Σ7 (321)[-111] symmetric tilt grain boundary in fcc Al, pulled along its normal at 0 K with the lateral lattice held, 52-site bicrystal 4.9 Å across at its narrowest with boundaries 14 Å apart, 450 eV cutoff, strain counted from the clean bicrystal's length; r2SCAN meta-GGA; distance between the Al-Al neighbours that the load stretches most (at the highest stress): 4.41 Å; radius of the largest void, to the nearest nucleus (at the highest stress): 2.4 Å; largest lateral slip between neighbouring atoms (at the highest stress): 0.7 Å